First-principles data

When Al on Ge's site in rutile GeO2 (P42/mnm) (in its lowest form at each charge) is calculated with HSEsol (remark: the supercell may bias an open shell's anisotropy; not checked against measurements), the lowest eigenvalue of the elastic dipole tensor in charge state 0 (positive for lattice expansion) is -0.6 eV, the intermediate eigenvalue of the elastic dipole tensor in charge state 0 (positive for lattice expansion) is 0.2 eV and the largest eigenvalue of the defect force-dipole tensor at charge 0 (positive when the defect expands the lattice) is 2.7 eV. When gaseous Ru(NMe2)2⁺ (cation of: bis(dimethylamido)ruthenium) is calculated with ωB97M-V//ωB97X-D3(BJ), the ground state multiplicity M is 2. When gaseous CHF2CHF2 (name: 1,1,2,2-tetrafluoroethane) is calculated with ωB97M-V without VV10//ωB97X-D3(BJ), the molecular dipole moment is 0.00 D and the electronic contribution to the mean static polarizability is 4.63 Å3. When the gas-phase dissociation InMe2(dmae)⁺ → InMe2 + dmae⁺ (rearranged) (dmae: 2-dimethylaminoethoxo) is calculated with ωB97M-V//ωB97X-D3(BJ) (remark: not checked against measurements), the D(0 K) is 1.13 eV. When a silicon-on-titanium substitution (Si_Ti) in cubic O₃SrTi (Pm3̄m) is calculated with HSE (remark: the carriers may be the host's own; a charge may not be stable; the host's gap is unsure), the transition level (0/2+) above E_v is 0.74 eV and the transition level (0/2+) below E_c is 2.59 eV. We ran TASK on r²SCAN geometries on crystalline silicon (Fd-3m) doped to 1.5×10²¹ cm⁻³ with substitutional aluminum (3.12 atomic percent) (periodically repeated neutral dopants, lattice constants fixed at the undoped r2SCAN values, no SOC) (remark: the same calculation in HSE06 missed its lab check) and found that its free-hole optical mass m_opt is 0.370 m_0 and its bare free-carrier plasmon energy is 2.40 eV. We ran RPBE on Si migration by the vacancy mechanism in fcc Ir (Fm-3m) (path: the lowest for long-range travel, on Ir's site, paired with a vacancy of Ir) (remark: the same calculation in PBEsol missed its lab check) and found that its lowest principal component of the activation elastic dipole tensor, transition state minus the orientation average of the ground state (positive if the crystal expands) is 2.1 eV, its middle eigenvalue of ΔP = P_saddle − ⟨P_ground state⟩, with ⟨ ⟩ the average over orientations (positive for lattice expansion) is 2.4 eV and its ΔP_max, largest principal elastic dipole of the transition state after subtracting the orientation-averaged ground-state dipole (positive for dilatation of the crystal) is 14.3 eV. We ran DD-PBE0 on r²SCAN geometries on an interstitial Ca atom in hydrogenated amorphous carbon (a-C:H) containing 36 at.% H (average of the lowest-energy sites of the cells) (remark: not checked against measurements; the glass is a bond-switching model; charge or spin leaves the guest in some cells; an electronic state is unsure) and found that its donor level (0/+) above E_v is 2.40 eV. We ran r²SCAN (VASP) on Pd substituting for Al at the (111) coherent twin boundary in Al₃Sc (Pm3̄m) (mirror-related twin domains) and found that its Q_Bader(Pd), site nearest the fault plane is -2.0 e, its d_min(Pd–Al) at the site closest to the fault plane is 2.693 Å, its off-site shift Δr(Pd) at the site closest to the fault is 0.05 Å, its net atomic charge of Pd from Bader analysis, far from the fault is -1.9 e, its distance from Pd to its nearest Al neighbor in the bulk-like region far from the fault is 2.801 Å and its distance of the Pd atom from its ideal site in the bulk-like region far from the fault is 0.01 Å. We ran HSE on a tin-on-hafnium substitution (Sn_Hf) in monoclinic HfO₂ (P2₁/c) (charge -1, spin 1/2, about C1 symmetry, nucleus: O with 2 Hf at 2.02 to 2.10 Å and 1 Sn at 2.09 Å, 2.09 Å from the atom with the most spin) (remark: this charge is never the stable one) and found that its integrated p spin density inside the atomic PAW sphere is 0.049 electrons. When the reaction 2 P (top layer) → P2(g) + a dimer vacancy (desorption of a group V dimer) at the two atoms of one dimer (bare P and bare P) on clean Si(001)-(2×1) under −3.0% biaxial strain (2.22 nm² supercell) is calculated with RPBE//r²SCAN+rVV10 (remark: not checked against measurements), the overall reaction energy, products separated is 3.30 eV. When an isolated pair of neutral S and I atoms (lowest electronic state found, relative to the separate atoms) is calculated with scalar-relativistic ωB97M-V (remark: not checked against measurements), the two-body interaction energy at 0.25 Å separation is 8870.9 eV, the two-body interaction energy at 0.3 Å separation is 5921.6 eV, the two-body interaction energy at 0.35 Å separation is 4028.4 eV, the two-body interaction energy at 0.4 Å separation is 2827.4 eV, the two-body interaction energy at 0.45 Å separation is 2055.5 eV and the two-body interaction energy at 0.5 Å separation is 1541.5 eV. We ran HSE on an O vacancy with added 2 H near the interface of amorphous Al2O3 on amorphous InGaZnO4 (2.0 Å into the amorphous Al2O3 from interface 1) (remark: one site in one model; a lower structure may be missing; the passivant doesn't stay bonded at the defect; includes a wider rearrangement of the stack; an unsure charge correction; its depth differs with its charge; not checked against measurements) and found that its E_B (bound if positive) relative to 2 separate interstitial H atoms at 5.2 Å in a-Al₂O₃, for E_F = E_VBM(a-InGaZnO₄) is -0.01 eV, its dissociation energy into 2 separate interstitial H atoms 5.2 Å into amorphous Al₂O₃ (positive if bound), Fermi level at midgap in amorphous InGaZnO₄ is -0.01 eV and its E_b (positive = bound) vs. 2 isolated interstitial H atoms 5.2 Å into a-Al₂O₃, E_F at the CBM of a-InGaZnO₄ is -0.01 eV. When the gas-phase ion-pair process e⁻ + Y(SH)₃ → Y(SH)₂⁺ + SH⁻ + e⁻ is calculated with B2GP-PLYP-D3(BJ)//ωB97X-D3(BJ) (remark: not checked against measurements), the thermodynamic threshold energy at 0 K is 8.06 eV. When the gas-phase ion-pair formation e⁻ + CoCp(PH3) → CoCp⁻ + PH3⁺ + e⁻ is calculated with B2GP-PLYP-D3(BJ)//ωB97X-D3(BJ) (remark: not checked against measurements; a structure keeps a stray imaginary mode), the thermodynamic threshold energy at 0 K is 10.62 eV. We ran CCSD(T)//PBE0-D3(BJ) on the gas-phase reaction AuMe3(PMe3) + NH3 → AuMe2(NH2)(PMe3) + CH4 (remark: not checked against measurements; the barrier from the reactants' complex may be much higher) and found that its Δ‡H (one step, 298 K, from separated reactants) is 176.6 kJ/mol. When Mg on Ga's site next to N on O's site in beta-Ga2O3 (C2/m) (in its lowest form at each charge) is calculated with DD-r²SCAN (remark: the supercell may bias an open shell's anisotropy; not checked against measurements), the min eig(P_ij), elastic dipole tensor, q = +3, E_F − E_VBM = 0 (positive for expansion) is 6.5 eV, the elastic dipole tensor, middle principal component, q = +3, E_F at VBM, positive if the defect expands the lattice is 15.6 eV and the most positive principal value of the elastic dipole tensor for charge state +3, Fermi level pinned at the VBM (positive for an expansive defect) is 24.9 eV. When the gas-phase dissociative electron attachment e⁻ + MnOF2 → MnF2 + O⁻ is calculated with r²SCAN-D4//ωB97X-D3(BJ) (remark: not checked against measurements; the double hybrid and the other functionals disagree), the thermodynamic threshold energy at 0 K is 2.03 eV. We ran r²SCAN+rVV10 on the B_Ga–Sc_Ga complex at a (101̄0)-oriented 180° domain wall in wurtzite-phase GaN ({10-10} inversion domain boundary, IDB* structure, charge state q = 0, defect at (0.333, 0.667, 0) and (-0.333, 0.333, -0.5) in fractions of the nonpolar parent cell, defect coverage one per 99 Å²) and found that its min. Sc bond length (preferred domain) is 2.04 Å and its net Bader charge of Sc in the lower-energy domain is 1.90 e. When the etch step (*Si)2(*SiH)Si(NH2) + HF(g) → (*Si)2SiF(NH2) + *SiH2 (HF breaking the Si-Si dimer bond) on (100) silicon with a 2×1 dimer reconstruction and every dimer atom singly H-terminated (cell area 1.18 nm²) is calculated with r²SCAN+rVV10, the Si-F distance at the transition state (a bond that the reaction forms) is 2.11 Å, the Si-H distance at the transition state (a bond that the reaction forms) is 1.83 Å, the scissile F–H bond length in the transition structure is 1.14 Å, the TS bond distance of the Si–Si bond cleaved in the reaction is 3.06 Å and the lower bound on the magnitude of the TS imaginary frequency is 779 cm-1. We ran r²SCAN on a stack of amorphous HfO2 and amorphous SiO2 between TiN(001) electrodes with 1.7 more O per nm² (interface 1 (with the amorphous HfO2)) (remark: one small model of the interface) and found that its areal number density of N-Hf interface bonds (electrode to oxide) is 5.2 per nm², its mean N-Hf bond length across the electrode/oxide interface is 2.29 Å, its areal number density of Ti-O interface bonds (electrode to oxide) is 10.3 per nm² and its mean Ti-O bond length across the electrode/oxide interface is 2.11 Å. When a Si atom (in ClSi; bonded to Cl, and to 2 Ru of the surface) of reacted SiH2Cl2 (split into ClSi (on Ru), 2 × H (on Ru) and Cl (on Al and Ru)) on bare RuAl (110) substrate (surface coverage 1.00 nm⁻²) is calculated with RPBE ΔSCF on r²SCAN+rVV10 geometries (remark: its lab check passed, but had no case like this; other products may be lower), the Si 2p3/2 binding energy (referenced to the Fermi level, calibrated to one measured line) is 99.79 eV. When the band of the antisymmetric Si-H stretch of SiH2 bonded to I and O (one mode per cell) at the reacting site after the step O-H* + SiH2I2 → O-SiH2I* + HI on α-cristobalite SiO2(101) with 4.9 single silanols per nm² (1.6 nm² cell) is calculated with GGA-PBEsol (remark: the product may have lower forms), the bond length averaged over the stretching bonds is 1.488 Å. We ran r²SCAN ΔSCF on an In atom (with a share of the trapped electrons; neighbours O at 2.13, 2.15, 2.16 and 2.44 Å; nearest metal Ga at 2.69 Å; 3.5 Å from the defect) at interstitial H (charge -1; as a hydroxyl; nearest metals Zn at 2.5 Å, In at 2.6 Å, In at 2.6 Å, Zn at 2.9 Å and Ga at 3.0 Å) in non-crystalline In–Ga–Zn oxide with [In]:[Ga]:[Zn] = 2:2:1 (remark: not checked against measurements; a learned potential made the glass; metals trap two of the electrons, and in HSE06 such forms are almost never as stable as charge +1; includes a lasting rearrangement of the glass; without the cell's charged background, about 0.2 eV higher per unit of positive charge) and found that its In 3d binding energy relative to the average for indium in the defect-free film is -0.39 eV. We ran HSE on a strontium-on-tin substitution (Sr_Sn) in rutile O₂Sn and found that its shortest Sr–O bond length, q = +2 is 2.22 Å, its off-center displacement of Sr (charge state +2) is 0.63 Å, its shortest Sr–O bond length, q = +1 is 2.20 Å, its off-center displacement of Sr (charge state +1) is 0.47 Å, its shortest Sr–O bond length, q = -1 is 2.27 Å and its off-center displacement of Sr (charge state -1) is 0.11 Å. When an In atom (neighbours O at 2.13, 2.17, 2.18, 2.26, 2.26 and 2.38 Å; nearest metal Ga at 3.31 Å; 4.84 Å from the defect) at an O vacancy holding one H (charge 0; as H on metal; the missing O was bonded to 1 In and 2 Ga; nearest metals Ga at 1.6 Å, Ga at 1.7 Å, In at 2.9 Å, Ga at 3.1 Å and Ga at 3.2 Å) in amorphous In-Ga oxide (In:Ga = 1:2) is calculated with HSE06 on r²SCAN geometries (remark: a learned potential made the glass; this form is never the stable one in HSE06), the s-orbital spin population in the atom's PAW sphere is 0.003 electrons, the p component of the local spin magnetization in the PAW sphere is 0.002 electrons and the n_d↑ − n_d↓ in the atom's PAW sphere is 0.001 electrons. We ran transition-state theory on ωB97M(2)//ωB97M-V on the gas-phase reaction Fe(acac)2 + H2O → Fe(OH)(acac) + Hacac (acac: acetylacetonato) (remark: not checked against measurements; the saddle lies below the separated products; the barrier from the reactants' complex may be much higher) and found that its log10 of the reaction frequency per molecule (s⁻¹) in 100 Pa of co-reactant at 200 °C is -1.2, its log10 of the reaction frequency per molecule (s⁻¹) in 100 Pa of co-reactant at 300 °C is 0.8 and its log10 of the reaction frequency per molecule (s⁻¹) in 100 Pa of co-reactant at 400 °C is 1.1. When an In atom (neighbours O at 2.05, 2.10, 2.14, 2.16 and 2.58 Å; nearest metal Zn at 3.07 Å; 2.85 Å from the defect) at an O vacancy holding two H (charge +1; as one H on metal and a hydroxyl; the missing O was bonded to 1 In, 1 Ga and 1 Zn; nearest metals Ga at 1.7 Å, Zn at 2.0 Å, Zn at 2.9 Å, In at 3.0 Å and In at 3.6 Å) in a-InGaZnO₄ at a low density of 5.24 g/cm³ is calculated with r²SCAN (remark: a learned potential made the glass), the s-orbital spin population in the atom's PAW sphere is 0.011 electrons, the p component of the local spin magnetization in the PAW sphere is 0.002 electrons and the n_d↑ − n_d↓ in the atom's PAW sphere is 0.000 electrons. When the band of the symmetric Hf-Cl stretch of Cl bonded to Hf (one mode per cell) at the reacting site after the step HfCl4 → HfCl3* + Cl* on pristine Cu(111) slab (0.9 nm² surface cell) is calculated with r²SCAN+rVV10 (remark: not checked against measurements; the product may have lower forms), the integrated IR absorption intensity per cell, polarised along the surface normal is 11 km/mol. We ran r²SCAN-D4//ωB97X-D3(BJ) on gas-phase WHCl₃ fragmenting into WHCl₂ and atomic chlorine (remark: not checked against measurements) and found that its dissociation energy at 0 K is 4.44 eV. We ran r²SCAN+rVV10 on the reaction Si-O + HF → Si-F + H-O of one molecule with one Si-O bond in amorphous SiOCN with 11 at.% H (Si₄₀O₄₀N₁₈C₁₀H₁₄ model) (for one reaction site picked to give a low-energy product, where O joining 2 Si at 144° is displaced from Si bonded to 3 O and 1 C, breaking a 1.64 Å bond) (remark: barely checked against measurements; the glass is a bond-switching model; probably about 0.2 eV too low, to judge by coupled cluster on molecules) and found that its energy of the activated complex relative to the free gas and the bare glass is 0.84 eV and its E_act with respect to the molecule's most favorable state next to the bond is 0.51 eV. When the conversion of surface-bound RuF₅ and BH₂ into surface-bound RuF₄ and BH₂F on Ru(0001) is calculated with rev-vdW-DF2 (remark: this method missed its lab check; further bonds break past the saddle), the transition-state energy relative to the separately adsorbed reactants is 0.40 eV.